{"compound": "alpha-quartz SiO₂", "system": "vacancy–vacancy defect pair (V_{O}–V_{O}), total spin moment of 1 μB in the +1 charge state and 0 μB in the 0 charge state, with a metastable structure in the 0 charge state", "method": "hybrid DFT (HSE06)", "remark": "one charge is never the lowest (negative U); such values missed their lab check", "emission bandwidth at 0 K for electron capture by a center of charge +1 [eV]": 0.64, "full width at half maximum of the emission band at 0 K for hole capture at charge 0 [eV]": 0.66}
{"compound": "RhSi", "space_group": "Pnma", "system": "Be migration by the vacancy mechanism, on Si's site, paired with a vacancy of Si, axes b < a < c, rich limits set by the pure elements or spontaneous vacancies, ignoring other compounds", "method": "RPBE on r2SCAN geometries", "remark": "the same calculation in r2SCAN missed its lab check; diffusion in real samples may be far faster", "Q with thermal equilibrium vacancies (Rh-rich limit) [eV]": 1.89, "Q with thermal equilibrium vacancies (Si-rich limit) [eV]": 3.47}